Simulation summary

[DFT-r2SCAN] SnSi2N4 (Imma): mean atomic volume = 9.9 Å³/atom
[DFT-PBEsol] HgMg2SeTe2 (No. 156), +2.4% biaxial strain in (0001), no Poisson relaxation: theoretical band gap Eg = 0.30 eV
[PBE+D3(BJ)] gallium arsenide (No. 194), at 4 gigapascals: Fermi-level density of states = 0.387 states/eV per atom
[RPBE] titanium nitride: heat of formation = -1.55 eV/atom; vs measured: formation enthalpy = -80 kcal/mol (298 K)
[DFT (LDA)] monoclinic Li2MnO3, -1.5% (001) biaxial strain: largest O–ligand distance in the first coordination shell = 2.079 angstrom, (001) out-of-plane strain = 0.706 %
[DFT-r2SCAN] ZrSi4GeN8 (I-4), +0.8% biaxial strain in the (001) plane: mean atomic volume = 10.8 Å³/atom
[DFT-PBEsol] CoPt2NiAl4 (I4mm): mean atomic volume = 13.1 Å³/atom
[DFT-r2SCAN] Ba2TiMoO6 (No. 123) (remark: doubtful: it includes the strain energy of another functional's geometry): heat of formation = -3.01 eV/atom
[DFT-PBE] PTO (No. 221), lattice parameters set to PbHfO3 values: theoretical Eg (direct) = 1.737 eV
[SevenNet-l3i5 (machine-learned potential)] Bi2TaNb3Ge4Sb2 (No. 107): heat of formation = -0.20 eV/atom
[EAM (force field)] W7Co (No. 229) (remark: without LO-TO splitting): highest optical phonon frequency at Γ = 244 cm⁻¹
[PET-OMAD-S (machine-learned potential)] HgC2Se2 (Pc): heat of formation = 0.60 eV/atom